Computed values

Formula & Symmetry & Case & Functional & Remark & Result & experimental value \\
\hline
monoclinic Al$_2$PCl$_2$Br & P2/m, #10 & - & PBE+D3(BJ) & - & hole eff. mass (directional harmonic avg.) 1.268 m₀; polycrystalline shear modulus in the Voigt-Reuss-Hill approximation 7.33 GPa; Hill Young's modulus E$_H$ 18.75 GPa; Poisson's ratio (Hill) 0.279; longitudinal wave speed c$_L$ in a polycrystal 3.107 km s⁻¹ & - \\
orthorhombic KScBr$_4$ & Cmmm, #65 & +1.5% shear deformation between [001] and [100] & DFT-LDA & - & hole eff. mass (directional harmonic avg.) 2.015 m₀; strain energy E$_s$ 0.489 meV atom⁻¹; shear stress 0.324 GPa & - \\
cubic antimony(III) oxide (Sb$_2$O$_3$) & Fd$\bar{3}$m, #227 & (001) in-plane biaxial strain of +1%, no out-of-plane cell relaxation & r²SCAN+D4 & doubtful & hole eff. mass (directional harmonic avg.) 2.088 m₀ & - \\
LiSbO2 & P3m1 & at 1 GPa & DFT-LDA & doubtful & hole eff. mass (directional harmonic avg.) 0.124 m₀ & - \\
wurtzite silicon carbide & - & -1.5% strain applied along the [0001] axis & DFT-LDA & - & hole eff. mass (directional harmonic avg.) 0.636 m₀; strain energy E$_s$ 4.096 meV atom⁻¹; uniaxial stress (tension positive) -8.722 GPa & unstrained SiC (6H, P63mc): hole mass 1 m_e \\
cubic cesium hexabromoplatinate (Cs$_2$PtBr$_6$) & Fm$\bar{3}$m, #225 & - & GLLB-SC & doubtful & hole eff. mass (directional harmonic avg.) 1.924 m₀ & - \\
rhombohedral Mg$_2$AsI & R3m, #160 & - & GGA-PBEsol & doubtful & hole eff. mass (directional harmonic avg.) 0.313 m₀ & - \\
trigonal GeBi$_4$Te$_7$ & P$\bar{3}$m1, #164 & at 4 gigapascals & rev-vdW-DF2 & - & hole eff. mass (directional harmonic avg.) 0.035 m₀ & - \\
monoclinic zinc pyroarsenate (Zn$_2$As$_2$O$_7$) & C2/m, #12 & uniaxial ε_[010] = +2%, ε$_⊥$ = 0 & r²SCAN & - & hole eff. mass (directional harmonic avg.) 1.639 m₀; strain energy E$_s$ 2.394 meV atom⁻¹; uniaxial stress (tension positive) 3.426 GPa & - \\
hexagonal B$_2$NP & P$\bar{6}$m2, #187 & - & GLLB-SC & doubtful & hole eff. mass (directional harmonic avg.) 0.103 m₀ & - \\
K2CaC2O6 & R-3m & - & PBEsol+D3 & - & hole eff. mass (directional harmonic avg.) 2.132 m₀ & - \\
α-quartz silicon dioxide & - & at 5 gigapascals & PBE+D3(BJ) & doubtful & hole eff. mass (directional harmonic avg.) 3.192 m₀ & - \\
rhombohedral LuAgNF & R3m, #160 & - & PBE+D3(BJ) & doubtful & hole eff. mass (directional harmonic avg.) 3.382 m₀ & - \\
monoclinic ordered Sn$_{0.5}$Ge$_{0.25}$Si$_{0.25}$O$_2$ & Pm, #6 & biaxially strained by +1% in the (001) plane & GGA-PBE & - & hole eff. mass (directional harmonic avg.) 1.582 m₀; strain energy E$_s$ 1.778 meV atom⁻¹; direction-averaged in-plane stress σ$_{ip}$ (positive for tension) 2.916 GPa & - \\
monoclinic SnSi$_3$CGe$_3$ & Cm, #8 & - & GGA-PBE & doubtful: the gap is so narrow that the bands may be inverted & hole eff. mass (directional harmonic avg.) 0.175 m₀ & - \\
Sr2SeSO2 & #9 & - & r²SCAN & - & hole eff. mass (directional harmonic avg.) 1.381 m₀ & - \\
Ga4N3Cl3 & - & sheet, +1% uniaxial strain along a shortest lattice vector & DFT-LDA & - & hole eff. mass (directional harmonic avg.) 2.117 m₀; strain energy E$_s$ 1.041 meV atom⁻¹; σ$_{2D}$ (uniaxial, tensile positive) 1.355 N/m & - \\
Al8Te2Se3S3 & Cm & - & rev-vdW-DF2 & - & hole eff. mass (directional harmonic avg.) 0.646 m₀ & - \\
SrO2 & I4/mmm & - & GGA-PBEsol & - & hole eff. mass (directional harmonic avg.) 2.348 m₀ & - \\
YInN2 & Cm & - & GGA-PBEsol & doubtful & hole eff. mass (directional harmonic avg.) 0.779 m₀ & - \\
monoclinic Ba$_2$YCu$_5$S$_6$ & C2/m, #12 & biaxially strained by +0.75% in the (100) plane & GGA-PBE & - & hole eff. mass (directional harmonic avg.) 0.777 m₀; strain energy E$_s$ 0.713 meV atom⁻¹; direction-averaged in-plane stress σ$_{ip}$ (positive for tension) 0.836 GPa & - \\
tetragonal SrMgTi$_2$O$_6$ & I4mm, #107 & - & rSCAN & doubtful & hole eff. mass (directional harmonic avg.) 1.467 m₀ & - \\
rock salt cesium fluoride & Fm$\bar{3}$m, #225 & at 4 gigapascals & GGA-PBEsol & - & hole eff. mass (directional harmonic avg.) 1.486 m₀ & - \\
monoclinic Na$_2$CoSnO$_4$ & C2/m, #12 & biaxially strained by +1% in the (001) plane & r²SCAN+rVV10 & doubtful & hole eff. mass (directional harmonic avg.) 7.148 m₀ & - \\
monoclinic Al$_2$Zr$_2$O$_7$ & C2/m, #12 & - & r²SCAN & - & hole eff. mass (directional harmonic avg.) 1.654 m₀ & - \\
wurtzite GaN & P63mc & -0.5% uniaxial strain along [11-20] & GGA-PBE & - & hole eff. mass (directional harmonic avg.) 0.383 m₀; strain energy E$_s$ 0.271 meV atom⁻¹; uniaxial stress (tension positive) -1.391 GPa & unstrained GaN (P63mc): hole mass 0.6 m_e (300 K) \\
tetragonal Al$_3$As$_2$Sb & I$\bar{4}$m2, #119 & - & GGA-PBEsol & - & hole eff. mass (directional harmonic avg.) 0.209 m₀ & - \\
monoclinic ordered CuGa$_{0.5}$Al$_{0.5}$O$_2$ & P2/m, #10 & - & GGA-PBE & doubtful & hole eff. mass (directional harmonic avg.) 1.091 m₀ & - \\
zirconium dibromide (ZrBr$_2$) & - & ultrathin sheet & GLLB-SC & - & hole eff. mass (directional harmonic avg.) 1.116 m₀ & - \\
orthorhombic K$_2$Zn$_3$P$_2$Br$_2$ & Ima2, #46 & - & GGA-PBE & - & hole eff. mass (directional harmonic avg.) 1.167 m₀ & - \\
orthorhombic YScInN$_3$ & Imm2, #44 & - & r²SCAN & doubtful & hole eff. mass (directional harmonic avg.) 0.639 m₀ & - \\
MgB2H8 & P42nm & +0.5% biaxial strain in the (100) plane & r²SCAN+D4 & - & hole eff. mass (directional harmonic avg.) 1.939 m₀; strain energy E$_s$ -0.001 meV atom⁻¹; direction-averaged in-plane stress σ$_{ip}$ (positive for tension) 0.205 GPa & - \\